First-principles data

An inhibitor layer of acetylacetone (enol) (bound by Hacac → C5H7O2* + ½ H2) on bare Pt(111) (1.67 nm² cell, 0.6 molecules per nm²) was studied in r2SCAN+rVV10 (remark: the first product reacted further), where its ⟨d(C–Pt)⟩ for bonds to the surface equals 2.12 Å, its mean Bader charge of the largest adsorbed fragment of a molecule equals 0.14 e and its Δμ per cell vs. the uninhibited surface (positive for positive end outward) equals 0.63 e Å.